First-principles data

According to DD-RSH-CAM, a beryllium atom occupying a germanium lattice site (Be_Ge) in alpha-germanium telluride has a d_min(Be–Te), q = 0 of 2.40 angstrom and a displacement of Be from the lattice site in charge state 0 of 0.98 angstrom.